{"compound": "Mn₃Co₃Ga₂N₂", "space_group": "Pmmm", "system": "under biaxial strain of -3% in the (100) plane, other dimensions fixed", "method": "PBEsol", "density of electronic states g(E) within roughly 0.2 eV on either side of the Fermi level [states/eV per atom]": 0.770, "spin polarisation near the Fermi level [%]": -5.12, "maximum local spin moment [Bohr magnetons]": 0.924, "strain energy per atom [meV atom⁻¹]": 37.07, "⟨σ∥⟩ (tension positive) [GPa]": -21.46}
{"compound": "HfGe₂", "space_group": "Cmcm", "system": "-0.5% biaxial strain parallel to (001)", "method": "PBEsol", "density of electronic states g(E) within roughly 0.2 eV on either side of the Fermi level [states/eV per atom]": 0.271, "strain energy per atom [meV atom⁻¹]": 0.693, "⟨σ∥⟩ (tension positive) [GPa]": -1.099}
{"compound": "CeRu₂Si₂", "space_group": "I4/mmm", "system": "under biaxial strain of -1.5% in the (001) plane, other dimensions fixed", "method": "PBE", "density of electronic states g(E) within roughly 0.2 eV on either side of the Fermi level [states/eV per atom]": 1.031, "strain energy per atom [meV atom⁻¹]": 8.921, "⟨σ∥⟩ (tension positive) [GPa]": -5.846}
{"compound": "TaSi4C5", "space_group": "P3m1", "system": "-1.5% biaxial strain in the (0001) plane", "method": "r2SCAN+rVV10", "density of electronic states g(E) within roughly 0.2 eV on either side of the Fermi level [states/eV per atom]": 0.273}
{"compound": "Al₂AsSb", "space_group": "P4/mmm", "method": "PBEsol+SOC", "density of electronic states g(E) within roughly 0.2 eV on either side of the Fermi level [states/eV per atom]": 0.491, "Fermi-surface average of vF [10⁵ m/s]": 6.466}
{"compound": "Fe₃HgC", "space_group": "Pm3̄m", "method": "LDA (VWN)", "density of electronic states g(E) within roughly 0.2 eV on either side of the Fermi level [states/eV per atom]": 1.155, "spin polarisation near the Fermi level [%]": -42.93, "maximum local spin moment [Bohr magnetons]": 1.528}
{"compound": "TaZr2N3", "space_group": "I4/mmm", "system": "+3% uniaxial strain along [100]", "method": "r2SCAN+rVV10", "density of electronic states g(E) within roughly 0.2 eV on either side of the Fermi level [states/eV per atom]": 0.365}
{"compound": "ZrW2", "space_group": "Fd-3m", "system": "+1.2% uniaxial strain along [111]", "method": "PBEsol", "density of electronic states g(E) within roughly 0.2 eV on either side of the Fermi level [states/eV per atom]": 0.459, "strain energy per atom [meV atom⁻¹]": 2.008, "uniaxial stress σ (positive in tension) [GPa]": 3.098}
{"compound": "Ga3PSb2", "space_group": "P3m1", "method": "PBE", "density of electronic states g(E) within roughly 0.2 eV on either side of the Fermi level [states/eV per atom]": 0.055}
{"compound": "MgFeO₂", "space_group": "P4/mmm", "method": "r2SCAN", "density of electronic states g(E) within roughly 0.2 eV on either side of the Fermi level [states/eV per atom]": 0.281, "Fermi-surface average of vF [10⁵ m/s]": 4.627, "spin polarisation near the Fermi level [%]": -60.11, "maximum local spin moment [Bohr magnetons]": 3.163}
{"compound": "NbPbPCl", "system": "sheet", "method": "BLYP", "remark": "doubtful", "density of electronic states g(E) within roughly 0.2 eV on either side of the Fermi level [states/eV per atom]": 0.339}
{"compound": "SnCdSeTe", "space_group": "P4/mmm", "system": "on the lattice of SnGeSeTe", "method": "PBEsol", "density of electronic states g(E) within roughly 0.2 eV on either side of the Fermi level [states/eV per atom]": 0.198, "Fermi-surface average of vF [10⁵ m/s]": 7.254}
{"compound": "Si4Ge3C", "space_group": "P-43m", "system": "+3% biaxial strain in the (111) plane", "method": "PBEsol", "density of electronic states g(E) within roughly 0.2 eV on either side of the Fermi level [states/eV per atom]": 0.081, "strain energy per atom [meV atom⁻¹]": 21.52, "⟨σ∥⟩ (tension positive) [GPa]": 6.144}
{"compound": "Cu2Sb", "space_group": "P4/nmm", "system": "-0.5% uniaxial strain along [110]", "method": "vdW-DF2", "density of electronic states g(E) within roughly 0.2 eV on either side of the Fermi level [states/eV per atom]": 0.378}
{"compound": "Si₅C₄Ge", "space_group": "I4̄m2", "system": "uniaxial strain ε = +1% along [001]", "method": "r2SCAN", "density of electronic states g(E) within roughly 0.2 eV on either side of the Fermi level [states/eV per atom]": 0.142, "strain energy per atom [meV atom⁻¹]": 1.004, "uniaxial stress σ (positive in tension) [GPa]": 2.883}
{"compound": "fluorite-type PtAl₂", "space_group": "Fm3̄m", "method": "PBEsol", "density of electronic states g(E) within roughly 0.2 eV on either side of the Fermi level [states/eV per atom]": 0.392, "Fermi-surface average of vF [10⁵ m/s]": 9.924, "G_VRH [GPa]": 41.78, "Young's modulus (Voigt–Reuss–Hill average) [GPa]": 114.0, "second-order elastic constant C11 [GPa]": 186.8, "second-order elastic constant C12 [GPa]": 116.0}
{"compound": "Pt6GeSi2", "space_group": "P-6", "system": "+3% biaxial strain in the (0001) plane, other dimensions held", "method": "r2SCAN", "density of electronic states g(E) within roughly 0.2 eV on either side of the Fermi level [states/eV per atom]": 0.199, "strain energy per atom [meV atom⁻¹]": 36.66, "⟨σ∥⟩ (tension positive) [GPa]": 11.66}
{"compound": "LaNi2Sn2", "space_group": "I4/mmm", "method": "RPBE", "density of electronic states g(E) within roughly 0.2 eV on either side of the Fermi level [states/eV per atom]": 0.809}
{"compound": "δ′-LiAl₃", "method": "r2SCAN+D3(BJ)-ATM", "density of electronic states g(E) within roughly 0.2 eV on either side of the Fermi level [states/eV per atom]": 0.290, "Fermi-surface average of vF [10⁵ m/s]": 12.53}
{"compound": "La3AlC", "space_group": "Pm-3m", "method": "LDA", "density of electronic states g(E) within roughly 0.2 eV on either side of the Fermi level [states/eV per atom]": 0.736}
{"compound": "W", "method": "WC", "density of electronic states g(E) within roughly 0.2 eV on either side of the Fermi level [states/eV per atom]": 0.470, "Fermi-surface average of vF [10⁵ m/s]": 8.063}
{"compound": "KLaSn2S6", "space_group": "P4/mmm", "method": "r2SCAN", "density of electronic states g(E) within roughly 0.2 eV on either side of the Fermi level [states/eV per atom]": 0.150}
{"compound": "NbWTe₄", "space_group": "P6̄m2", "method": "rev-vdW-DF2", "density of electronic states g(E) within roughly 0.2 eV on either side of the Fermi level [states/eV per atom]": 0.546}
{"compound": "orthorhombic NiGe", "space_group": "Pnma", "system": "-0.75% biaxial strain in the (001) plane", "method": "AM05", "density of electronic states g(E) within roughly 0.2 eV on either side of the Fermi level [states/eV per atom]": 0.306}